First-principles data

Task: estimate the r2SCAN+rVV10 result for the reaction AsH3(g) → AsH2* + H* (dissociative adsorption; AsH2 goes to the In atom and H to the P atom) at the two atoms of one dimer (bare In and bare P) on clean mixed-dimer InP(001)-(2×4) surface (cell cross-section 2.77 nm² parallel to the surface).
Answer: length of the new As-In bond in the product 2.63 Å and length of the new H-P bond in the product 1.42 Å